Computed values

compound	symmetry	system	functional	result
Co2 Ni1 O6 Sr1	Cmcm, No. 63	temperature: 300	r2SCAN+U	largest eigenvalue of κ_lat (r2SCAN+U, phonon BTE, T = 300 K) 54.16 W/(m K); orientation-averaged κ_ph at 300 K with all elements monoisotopic (Boltzmann transport, r2SCAN with a Hubbard U correction) 36.77 W/(m K); four-phonon contribution to the total scattering rate of heat-carrying phonons at 300 K (BTE, r2SCAN+U) 3.7 %; phonon mean free path at 50% cumulative lattice thermal conductivity at 300 K (BTE, r2SCAN+U) 38.9 nm; lattice thermal conductivity along the a axis at 300 K from the Boltzmann transport equation with r2SCAN+U 45.74 W/(m K); κ_lat,b (300 K, BTE, r²SCAN+U) 54.16 W/(m K)
Br2 In1 Rb1	Pnma, No. 62	-	r2SCAN with independent particles and HSE06's gap	difference in optical absorption threshold between polarizations 2.70 eV; high-frequency dielectric constant ε_∞ in the independent-particle approximation 5.15; maximum theoretical power conversion efficiency (PCE) of a solar absorber layer 500 nm thick 28.2 %
LaRu2Sn2	P4/nmm	(100) surface	DFT (r2SCAN)	work function φ 3.96 eV
Ca1 Te4 Y3	Pm-3m, No. 221	-	r2SCAN+rVV10	V/N 29.4 A^3/atom
Cs3 In1 Sb2	C2/m, No. 12	temperature: 300	DFT (r2SCAN)	LTC in the direction of easiest heat flow at 300 K from the phonon Boltzmann equation at the r2SCAN level 0.24 W/(m K); isotropic average of the lattice thermal conductivity tensor at 300 K without isotopic disorder (phonon Boltzmann equation, r2SCAN meta-GGA) 0.21 W/(m K); 4ph scattering rate Γ_4ph normalised by the total rate for heat-carrying modes at 300 K (BTE with r2SCAN force constants) 18.0 %; κ-weighted median phonon MFP (r2SCAN, BTE, 300 K) 8.0 nm; lattice thermal conductivity along the a axis at 300 K from the Boltzmann transport equation with r2SCAN 0.23 W/(m K); lattice thermal cond. κ_latt ∥ b (T = 300 K, r2SCAN, Boltzmann eq.) 0.24 W/(m K)
Co1 O4 Pb1 Si1	P21, No. 4	-	r2SCAN+U	ρ_calc 5.96 g cm⁻³
rock-salt CaTe	Fm-3m	-	DFT (r2SCAN)	modulus of elasticity in shear 26 GPa; elastic modulus (E) 65 GPa
Ba2 Nb3 O9	P-3m1, No. 164	double counting: following, kelvin: 600	r2SCAN+DMFT at 600 K, paramagnetic	DMFT spectral gap in the paramagnetic state 0.0 eV; mass enhancement m*/m from DFT+DMFT 1.11; electronic specific heat coefficient γ per formula unit from dynamical mean-field theory 8.7 mJ/(mol K²)
La1 O3	Pmmn, No. 59	-	r2SCAN+rVV10	modulus of elasticity in shear 36 GPa; elastic modulus (E) 98 GPa
Au1 Pt2	P63/mmc, No. 194	-	DFT (r2SCAN)	formation energy from the elements 0.04 eV per atom
Al2 Cu1 O4 Pd1(10-14) surface	R-3m, No. 166	-	DFT (r2SCAN)	specific surface energy 1.20 J/m²
C54 TiSi2	Fddd	spin-orbit: if heavy	DFT (r2SCAN)	r2SCAN resistivity of a square wire of width 8 nm at 300 K, including any spin-orbit correction 22.4 uOhm cm
NaLaMn2As2O	P4/nmm	-	DFT (r2SCAN)	bulk modulus B 57 GPa
CaGeSi4	P-3m1	-	DFT (r2SCAN)	V/N 21.3 A^3/atom
Ag1 Cu1 Hg1 Sn1 Te4(312) surface	I-4, No. 82	-	r2SCAN+rVV10	specific surface energy 0.46 J/m²
Ca3 F2 Nb2 O8 Ta2	P21/m, No. 11	-	hybrid DFT (HSE06)	calculated lowest direct bandgap 2.11 eV